{"formula": "AlGeP", "sg": "#44", "xc": "HSE06 hybrid DFT", "electronic permittivity": 9.77, "lowest optical vibration at Γ [cm⁻¹]": 106, "highest vibration at Γ, with the longitudinal shift [cm⁻¹]": 465}
{"formula": "K3TbF6", "sg": "#146", "xc": "r2SCAN meta-GGA", "hydrostatic piezoelectric coefficient [pC/N]": 5.9, "least principal strain coefficient in a field along the polar axis [pC/N]": -3.3, "largest piezoelectric shear coefficient [pC/N]": 11.9, "largest coupling of a shear thickness vibration [%]": 2.9}
{"formula": "Hg5Cl4", "sg": "#12", "xc": "r2SCAN meta-GGA", "energy of formation [eV per atom]": -0.62}
{"formula": "CaBrCl", "sg": "Pnma", "xc": "r2SCAN+rVV10", "density [g/cm³]": 3.57, "energy above competing phases [meV/atom]": 18, "cohesive energy [eV/atom]": 4.20}